Task: estimate the one-shot HSE06 on r2SCAN+rVV10 orbitals and geometries result for a slab model of the orthorhombic Pca21 Hf₀.₅Zr₀.₅O₂ (011) surface (free-standing, 4 cation layers) (polar axis: c, ordering: alternate Hf and Zr planes, cell area: 37 Å², adsorbed per face: 3 H₂O/cell, positive-to-negative face transfer: 1 H⁺/cell) (remark: not checked against measurements).
Answer: surface energy σ (mean of both faces, relative to the crystal and free H2O at 0 K) -0.04 J/m², energy with respect to the bulk monoclinic (P21/c) phase and isolated H₂O at 0 K 42.5 meV per cation, relative energy of the parent bulk polymorph, referenced to bulk monoclinic P21/c 66.1 meV per cation and total adsorption energy E_ads of H₂O per cell, referenced to the clean film (negative = exothermic) -7.889 eV

Task: estimate the PBEsol on r2SCAN+rVV10 geometries result for a free-standing (101) slab of tetragonal (P42/nmc) ZrO₂ with 5 cation layers (indexed with a = 3.6 Å, b = 3.6 Å, c = 5.2 Å, coverage of 3 HCl per 45 Å² on each surface) (remark: not checked against measurements).
Answer: surface energy σ (mean of both faces, relative to the crystal and free HCl at 0 K) -0.20 J/m², energy with respect to the bulk monoclinic (P21/c) phase and isolated HCl at 0 K 22.3 meV per cation, relative energy of the parent bulk polymorph, referenced to bulk monoclinic P21/c 78.7 meV per cation and adsorption energy per HCl relative to the bare film (negative if favorable) -1.315 eV

Task: estimate the r2SCAN+rVV10 result for an M-phase (P21/c) HfO₂ (011) film with 8 layers of metal ions and vacuum on both sides (37 Å² surface cell, each side modified by 1 × (−3 O, +2 N)) (remark: not checked against measurements).
Answer: surface energy σ (mean of both faces, relative to the crystal and free NH3 and H2O at 0 K) 4.22 J/m², energy with respect to the bulk monoclinic (P21/c) phase and isolated NH₃ and H₂O molecules at 0 K 1226.9 meV per cation, formation energy from the clean slab per 2 N substituted for 3 O (NH₃ consumed, H₂O released, negative if exothermic) 5.200 eV, abs(E_vac(top face) − E_vac(bottom face)) 0.00 eV and ionization energy shift with respect to the bare film (referenced to the bulk band edge, average of both faces) -0.40 eV

Q: What does RPBE//rev-vdW-DF2 give for the (201) surface of PdAl (P213) (outer planes as cut: Pd/Pd/Pd/Pd at depths of 0.0/0.2/0.6/0.8 Å) (remark: not checked against measurements)?
A: The surface energy σ (at mid-range chemical potentials) is 1.64 J/m².

Q: What does one-shot HSE06 on r2SCAN+rVV10 orbitals and geometries give for an unsupported 8-cation-layer slab model of the (0001) surface of α-Al₂O₃ (corundum, R3̄c) (indices based on a 4.8 × 4.8 × 13.0 Å unit cell, bare surfaces) (remark: not checked against measurements)?
A: The surface energy σ (mean of both faces) is 1.74 J/m² and the energy relative to the bulk α (corundum, R-3c) phase is 265.9 meV per cation.

Task: estimate the PBEsol on r2SCAN+rVV10 geometries result for a free-standing wurtzite (P6_3mc) AlN(101̄0) slab with 6 cation layers (+2% in-plane biaxial strain, unpassivated) (remark: not checked against measurements).
Answer: surface energy σ (mean of both faces, relative to the equally strained crystal) 2.12 J/m², energy relative to the bulk wurtzite (P63mc) phase without strain 366.3 meV per cation, energy of the equally strained crystal that it was cut from relative to the bulk wurtzite (P63mc) phase without strain 12.7 meV per cation and abs(E_vac(top face) − E_vac(bottom face)) 0.00 eV

Task: estimate the r2SCAN+rVV10 result for a free-standing rutile (P42/mnm) TiO₂(101) slab with 6 cation layers (2×1 supercell, 2 HF adsorbed on each surface per 50 Å² cell) (remark: not checked against measurements).
Answer: surface energy σ (mean of both faces, relative to the crystal and free HF at 0 K) 0.16 J/m² and adsorption energy per HF relative to the bare film (negative if favorable) -2.030 eV

Task: estimate the PBEsol on r2SCAN+rVV10 geometries result for a free-standing wurtzite (P6_3mc) GaN(112̄0) slab with 7 cation layers (nothing adsorbed on either face) (remark: not checked against measurements).
Answer: surface energy σ (mean of both faces) 1.86 J/m², E_rel (ref. bulk WZ, P63mc) 475.9 meV per cation and abs(E_vac(top face) − E_vac(bottom face)) 0.00 eV

Q: What does r2SCAN on r2SCAN+rVV10 geometries give for a free-standing (001) film of 8 cation layers cut from α-PbO2-type (Pbcn) GeO2 (indexed on a 4.3 × 5.3 × 4.8 Å cell, bare) (remark: not checked against measurements)?
A: The surface energy σ (mean of both faces) is 1.57 J/m², the ΔE vs. bulk rutile (P42/mnm) is 389.8 meV per cation, the bulk energy of the corresponding polymorph with respect to rutile (P42/mnm) is 108.8 meV per cation and the abs(E_vac(top face) − E_vac(bottom face)) is 0.00 eV.

Task: estimate the optB88-vdW//rev-vdW-DF2 result for a (213) slab of Pt₂Si (No. 139) (outer planes as cut: Pt/Pt/Si/Pt at depths of 0.0/0.7/1.0/1.3 Å, axes: 4.0 × 4.0 × 6.0 Å) (remark: not checked against measurements).
Answer: surface energy σ (at mid-range chemical potentials) 1.92 J/m²

Q: What does rev-vdW-DF2 give for a (201) slab of CoSi (No. 198) (outer planes as cut: Si/Co/Co/Co at depths of 0.0/0.2/0.3/0.8 Å) (remark: not checked against measurements)?
A: The surface energy σ (at mid-range chemical potentials) is 2.93 J/m², the surface energy σ (Si-poor limit) is 2.78 J/m² and the surface energy σ (Si-rich limit) is 3.09 J/m².

Q: What does RPBE//rev-vdW-DF2 give for a (102) slab of RhSi (No. 62) (outer planes as cut: Si/Rh/Si/Rh at depths of 0.0/0.1/0.4/0.9 Å, axes: 5.6 × 3.1 × 6.4 Å) (remark: not checked against measurements)?
A: The surface energy σ is 2.25 J/m².

Q: What does RPBE//rev-vdW-DF2 give for a (0001) slab of WAl₅ (No. 182) (outer planes as cut: Al2W/Al3/Al2W/Al3 at depths of 0.0/2.2/4.4/6.6 Å) (remark: not checked against measurements)?
A: The surface energy σ (at mid-range chemical potentials) is 1.80 J/m².